Relaxed structures from a DFT study of Ga on Si's site next to P on C's site in SiC (P63mc); 4H polytype

They can include metastable forms, forms that only their symmetry keeps from distorting, and reference structures, such as a clean host or a free molecule. Many lattices were held, and may come from another functional. Learned potentials proposed many of the starting structures, and made any amorphous part.

A supercell with the defect (47 C, 1 Ga, 1 P and 47 Si atoms), relaxed in r2SCAN:
96
Lattice="9.2337 5.3311 0 -9.2337 5.3311 0 0 5.3311 10.0772" pbc="T T T"
Si 1.524 2.659 0.013
Si -6.161 5.33 0.026
Si -3.071 5.33 0.026
Si 3.072 5.343 0.013
Si 6.162 5.343 0.013
Si -4.617 7.99 0.008
Si -1.524 7.991 0.013
C -1.529 2.668 1.881
C 1.534 2.659 1.895
C -6.177 5.328 1.906
C -3.056 5.328 1.906
C 0 5.328 1.887
C 3.075 5.327 1.889
C 6.159 5.328 1.89
C -4.617 8.009 1.901
C -1.534 7.99 1.895
C 1.529 7.999 1.881
C 4.617 7.999 1.889
C 0 10.659 1.887
Si 0 1.77 2.522
Si -1.531 4.438 2.528
Si 1.533 4.436 2.516
Si 4.618 4.447 2.529
Si -4.616 4.47 2.489
Si -6.156 7.11 2.523
Si -3.076 7.11 2.523
Si 0.001 7.101 2.522
Si 3.057 7.1 2.49
Si 6.178 7.1 2.49
Si -1.531 9.767 2.516
Si 1.533 9.77 2.528
C -1.535 4.438 4.42
C 1.528 4.431 4.396
C -6.156 7.111 4.416
C -3.076 7.111 4.416
C 0.003 7.1 4.414
C 3.051 7.091 4.371
C 6.186 7.091 4.371
C -4.616 9.776 4.419
C -1.526 9.763 4.397
C 1.537 9.769 4.42
C 4.618 9.81 4.367
C -0.001 12.431 4.414
Si 4.618 8.001 4.774
Si -3.07 5.338 5.033
Si 0.003 5.326 5.042
Si 3.063 5.313 5.036
Si -7.699 7.994 5.035
Si -4.616 7.999 5.043
Si -1.533 7.994 5.035
Si 1.533 7.997 5.036
Si 7.702 7.997 5.036
Si -3.061 10.644 5.036
Si -0.002 10.658 5.042
Si 3.071 10.669 5.033
C -0.013 5.328 6.929
C -4.618 7.998 6.93
C -1.528 7.981 6.92
C 1.493 7.993 6.927
P 4.616 8.013 6.899
C -6.277 10.576 6.884
C -2.958 10.576 6.884
C 0.012 10.66 6.929
C 3.054 10.712 6.928
C 6.179 10.714 6.928
C -1.494 13.324 6.927
C 1.526 13.312 6.92
Si -6.185 8.863 7.545
Si -3.052 8.863 7.546
Si -1.52 6.243 7.556
Si 1.528 6.203 7.557
Si -0.03 8.888 7.554
Si 2.886 9.002 7.631
Si 6.345 9.002 7.631
Si -1.529 11.534 7.557
Si 1.517 11.574 7.556
Si 4.616 11.563 7.565
Si 0.027 14.219 7.554
Ga -4.618 11.282 7.655
C -6.16 8.887 9.45
C -0.003 8.89 9.45
C -1.535 6.226 9.454
C 1.541 6.222 9.454
C -3.075 8.887 9.45
C 3.052 8.901 9.489
C 6.18 8.901 9.489
C -1.541 11.553 9.454
C 1.534 11.558 9.454
C 4.616 11.55 9.459
C 0.002 14.221 9.45
C -4.617 11.534 9.606
Si 0.005 5.334 10.075
Si -4.617 8.003 10.067
Si -1.537 8.003 10.072
Si -0.004 10.665 10.075
Si 1.538 13.334 10.072

A supercell with the defect (47 C, 1 Ga, 1 P and 47 Si atoms), relaxed in HSE06:
96
Lattice="9.2337 5.3311 0 -9.2337 5.3311 0 0 5.3311 10.0772" pbc="T T T"
Si 1.524 2.66 0.013
Si -6.162 5.33 0.026
Si -3.071 5.33 0.027
Si 3.072 5.343 0.012
Si 6.162 5.343 0.013
Si -4.617 7.99 0.007
Si -1.524 7.991 0.013
C -1.528 2.668 1.881
C 1.534 2.659 1.895
C -6.178 5.328 1.906
C -3.056 5.328 1.906
C 0 5.328 1.887
C 3.075 5.327 1.89
C 6.159 5.327 1.89
C -4.617 8.009 1.901
C -1.534 7.99 1.895
C 1.529 7.999 1.881
C 4.617 7.999 1.891
C 0 10.659 1.887
Si 0 1.77 2.522
Si -1.531 4.438 2.528
Si 1.533 4.436 2.515
Si 4.618 4.446 2.529
Si -4.616 4.471 2.488
Si -6.156 7.11 2.523
Si -3.076 7.11 2.523
Si 0.001 7.101 2.522
Si 3.057 7.099 2.489
Si 6.179 7.1 2.489
Si -1.531 9.767 2.516
Si 1.532 9.769 2.528
C -1.535 4.438 4.42
C 1.528 4.431 4.396
C -6.156 7.111 4.416
C -3.076 7.111 4.416
C 0.003 7.099 4.414
C 3.051 7.09 4.371
C 6.186 7.091 4.371
C -4.616 9.776 4.42
C -1.526 9.763 4.397
C 1.537 9.769 4.42
C 4.618 9.81 4.366
C -0.001 12.431 4.414
Si 4.618 8.001 4.769
Si -3.07 5.338 5.032
Si 0.003 5.326 5.042
Si 3.062 5.313 5.036
Si -7.699 7.994 5.034
Si -4.616 7.999 5.043
Si -1.534 7.994 5.034
Si 1.533 7.997 5.036
Si 7.702 7.997 5.036
Si -3.061 10.644 5.036
Si -0.002 10.657 5.041
Si 3.071 10.669 5.032
C -0.014 5.328 6.929
C -4.618 7.998 6.93
C -1.527 7.981 6.92
C 1.492 7.993 6.928
P 4.616 8.015 6.898
C -6.277 10.575 6.884
C -2.958 10.576 6.884
C 0.013 10.66 6.929
C 3.054 10.713 6.928
C 6.179 10.715 6.928
C -1.494 13.324 6.928
C 1.526 13.312 6.92
Si -6.185 8.862 7.545
Si -3.051 8.862 7.546
Si -1.52 6.243 7.556
Si 1.527 6.203 7.557
Si -0.03 8.888 7.554
Si 2.884 9.004 7.632
Si 6.347 9.004 7.632
Si -1.529 11.534 7.557
Si 1.517 11.575 7.556
Si 4.616 11.563 7.565
Si 0.028 14.219 7.554
Ga -4.618 11.279 7.657
C -0.003 8.89 9.45
C -1.535 6.226 9.454
C 1.541 6.222 9.454
C -6.16 8.887 9.45
C -3.075 8.887 9.45
C 3.053 8.901 9.49
C 6.18 8.901 9.489
C -1.541 11.554 9.454
C 1.534 11.558 9.454
C 4.616 11.55 9.459
C 0.002 14.221 9.45
C -4.617 11.534 9.607
Si 0.004 5.334 10.074
Si -4.617 8.003 10.067
Si -1.537 8.003 10.071
Si -0.004 10.665 10.075
Si 1.537 13.334 10.072

A supercell with the defect (47 C, 1 Ga, 1 P and 47 Si atoms), relaxed in PBEsol:
96
Lattice="9.2337 5.3311 0 -9.2337 5.3311 0 0 5.3311 10.0772" pbc="T T T"
Si 1.524 2.659 0.013
Si -6.163 5.329 0.025
Si -3.07 5.329 0.026
Si 3.073 5.344 0.012
Si 6.162 5.344 0.013
Si -4.616 7.991 0.005
Si -1.524 7.99 0.013
C -1.528 2.668 1.88
C 1.534 2.659 1.895
C -6.179 5.328 1.906
C -3.055 5.328 1.906
C 0 5.328 1.887
C 3.075 5.327 1.89
C 6.158 5.327 1.89
C -4.617 8.009 1.899
C -1.534 7.99 1.896
C 1.528 7.999 1.881
C 4.617 7.999 1.892
C 0 10.659 1.887
Si 0 1.769 2.522
Si -1.53 4.438 2.529
Si 1.533 4.436 2.515
Si 4.618 4.446 2.529
Si -4.616 4.471 2.488
Si -6.156 7.11 2.523
Si -3.077 7.11 2.523
Si 0.001 7.101 2.523
Si 3.057 7.1 2.489
Si 6.179 7.1 2.489
Si -1.531 9.767 2.516
Si 1.532 9.769 2.529
C -1.535 4.438 4.421
C 1.529 4.432 4.396
C -6.155 7.111 4.415
C -3.076 7.111 4.415
C 0.003 7.1 4.414
C 3.049 7.09 4.371
C 6.188 7.09 4.371
C -4.616 9.776 4.419
C -1.526 9.763 4.397
C 1.537 9.769 4.421
C 4.618 9.813 4.366
C -0.001 12.431 4.414
Si 4.618 8.001 4.767
Si -3.07 5.338 5.033
Si 0.004 5.326 5.042
Si 3.063 5.314 5.036
Si -7.699 7.994 5.034
Si -4.616 8 5.043
Si -1.534 7.994 5.035
Si 1.533 7.996 5.037
Si 7.702 7.997 5.037
Si -3.062 10.645 5.036
Si -0.002 10.658 5.042
Si 3.071 10.669 5.033
C -0.013 5.328 6.929
C -4.618 7.998 6.93
C -1.528 7.981 6.919
C 1.491 7.991 6.927
P 4.616 8.006 6.9
C -6.274 10.577 6.885
C -2.961 10.578 6.885
C 0.012 10.66 6.929
C 3.055 10.714 6.927
C 6.178 10.716 6.926
C -1.493 13.322 6.927
C 1.526 13.312 6.919
Si -6.184 8.861 7.546
Si -3.053 8.862 7.547
Si -1.52 6.243 7.557
Si 1.528 6.204 7.558
Si -0.031 8.889 7.554
Si 2.883 9.004 7.633
Si 6.348 9.005 7.632
Si -1.53 11.536 7.558
Si 1.517 11.574 7.557
Si 4.615 11.563 7.565
Si 0.028 14.22 7.554
Ga -4.618 11.274 7.659
C -6.16 8.887 9.45
C -3.075 8.887 9.45
C -0.002 8.89 9.449
C 0.002 14.221 9.45
C -1.535 6.226 9.454
C 1.541 6.222 9.453
C 3.053 8.9 9.491
C 6.179 8.9 9.49
C -1.541 11.554 9.454
C 1.535 11.557 9.454
C 4.616 11.55 9.459
C -4.617 11.534 9.603
Si 0.004 5.333 10.074
Si -4.616 8.003 10.068
Si -1.536 8.003 10.071
Si -0.003 10.665 10.074
Si 1.538 13.334 10.071

A supercell with the defect (47 C, 1 Ga, 1 P and 47 Si atoms), relaxed in RPBE:
96
Lattice="9.2337 5.3311 0 -9.2337 5.3311 0 0 5.3311 10.0772" pbc="T T T"
Si 1.524 2.659 0.012
Si -6.163 5.329 0.027
Si -3.069 5.329 0.027
Si 3.073 5.344 0.012
Si 6.162 5.344 0.013
Si -4.616 7.992 0.006
Si -1.524 7.99 0.013
C -1.528 2.668 1.88
C 1.534 2.659 1.895
C -6.179 5.328 1.907
C -3.054 5.328 1.908
C 0 5.328 1.887
C 3.075 5.327 1.89
C 6.158 5.327 1.89
C -4.617 8.009 1.901
C -1.534 7.99 1.895
C 1.528 7.999 1.881
C 4.617 8 1.892
C 0 10.659 1.887
Si 0 1.769 2.522
Si -1.53 4.438 2.53
Si 1.533 4.436 2.515
Si 4.618 4.447 2.53
Si -4.616 4.471 2.488
Si -6.156 7.11 2.523
Si -3.077 7.11 2.524
Si 0.001 7.101 2.522
Si 3.057 7.1 2.489
Si 6.179 7.1 2.489
Si -1.531 9.767 2.515
Si 1.531 9.769 2.53
C -1.535 4.438 4.421
C 1.528 4.431 4.395
C -6.156 7.111 4.415
C -3.076 7.112 4.416
C 0.003 7.099 4.413
C 3.049 7.089 4.371
C 6.188 7.09 4.371
C -4.616 9.777 4.42
C -1.525 9.763 4.396
C 1.537 9.769 4.421
C 4.618 9.813 4.366
C -0.001 12.43 4.413
Si 4.618 8.001 4.767
Si -3.07 5.338 5.032
Si 0.003 5.326 5.042
Si 3.062 5.314 5.034
Si -7.699 7.994 5.034
Si -4.616 8 5.043
Si -1.534 7.994 5.034
Si 1.533 7.996 5.036
Si 7.702 7.997 5.037
Si -3.061 10.645 5.034
Si -0.002 10.657 5.042
Si 3.071 10.669 5.033
C -0.014 5.327 6.929
C -4.618 7.999 6.931
C -1.527 7.98 6.919
C 1.492 7.99 6.927
P 4.616 8.013 6.898
C -6.281 10.575 6.882
C -2.954 10.576 6.882
C 0.013 10.659 6.929
C 3.055 10.715 6.927
C 6.177 10.716 6.926
C -1.494 13.322 6.927
C 1.525 13.311 6.919
Si -6.185 8.861 7.546
Si -3.051 8.861 7.546
Si -1.52 6.242 7.557
Si 1.526 6.204 7.558
Si -0.03 8.889 7.554
Si 2.883 9.004 7.633
Si 6.348 9.005 7.632
Si -1.528 11.535 7.558
Si 1.517 11.574 7.557
Si 4.615 11.564 7.565
Si 0.027 14.219 7.554
Ga -4.618 11.274 7.659
C -6.16 8.887 9.45
C -3.075 8.887 9.45
C -0.002 8.89 9.449
C 0.002 14.221 9.45
C -1.535 6.226 9.454
C 1.541 6.222 9.453
C 3.054 8.9 9.491
C 6.179 8.9 9.49
C -1.541 11.554 9.453
C 1.535 11.558 9.454
C 4.616 11.551 9.459
C -4.617 11.535 9.611
Si 0.004 5.334 10.074
Si -4.617 8.004 10.067
Si -1.537 8.003 10.071
Si -0.004 10.665 10.074
Si 1.537 13.335 10.071
